| formula | system | method | bond-breaking W···Cl distance [Å] | MBO(W–Cl) for the breaking bond | d(C–Cl) of the forming bond [Å] | C–Cl Mayer bond order (forming bond) |
|---|---|---|---|---|---|---|
| transition structure for forming WCl5 and CH3Cl from WCl6 and CH3 by gas-phase abstraction | S = 1/2 pathway | ωB97X-D3(BJ) | 2.27 | 1.14 | 2.74 | 0.11 |